Simulation summary

We ran r²SCAN+rVV10 on the band of the N-C stretch of CH3 bonded to N (mixed with the C-C stretch of CH3 bonded to C; 2 modes per cell) at the reacting site after the step O-H* + O-Hf(NEtMe)3* → (O)2Hf(NEtMe)2* + HNEtMe (earlier: Hf(NEtMe)4 binds at O-H and loses NEtMe as HNEtMe) on a-SiO2 with 4.1 surface OH sites per nm² (cell area 1.5 nm²) (remark: not checked against measurements; one small patch, and a learned potential made the glass; the product may have lower forms) and found that its IIR per cell (E ⊥ surface) is 110 km/mol.
When the band of the Si-H stretch of SiH bonded to Ge and two Si (one mode per cell) at the reacting site after the step Si2H6(g) → Si2H5* + H* (at two bonded surface atoms (bare Ge and bare Ge)) on otherwise H-covered Si(110) (1.3 nm² cell) is calculated with rev-vdW-DF2 (remark: not checked against measurements; the product may have lower forms), the IIR per cell (E ⊥ surface) is 3.9 km/mol.
When the band of the symmetric N-H stretch of weakly hydrogen-bonded NH2 bonded to Si (2 modes per cell) at the reacting site before the step N-H* + SiMe2(NMe2)2 → N-SiMe2(NMe2)* + HNMe2 on β-Si3N4(0001) with 6.0 NH2 and 6.0 NH per nm² (1.5 nm² cell) is calculated with DFT-PBEsol (remark: not checked against measurements), the IIR per cell (E ⊥ surface) is 3.9 km/mol.
We ran rev-vdW-DF2 on the band of the bend of CH bonded to two C and Hf (the 5th highest in wavenumber of 8 such; 2 modes per cell) at the reacting site after the step O-H* + Hf(MeCp)2Me(OMe) → O-Hf(MeCp)2(OMe)* + CH4 on hydroxyl-terminated α-Al2O3(0001) (15.3 μ-OH/nm²) (cell area 1.4 nm²) (remark: not checked against measurements; the product may have lower forms) and found that its IIR per cell (E ⊥ surface) is 1.5 km/mol.
We ran r²SCAN+rVV10 on the band of the Hf-O stretch of OH bonded to Hf (mixed with the motion of the slab's own bonds; one mode per cell) at the reacting site before the step O-H* + ZnEt2 → O-ZnEt* + C2H6 on hydroxylated (-111) face of monoclinic-phase HfO2 with singly coordinated OH at 2.3 nm⁻² and bridging OH at 2.3 nm⁻² (cell area 1.3 nm²) (remark: not checked against measurements; less sure, as it couples to atoms that were held) and found that its IIR per cell (E ⊥ surface) is 2.5 km/mol.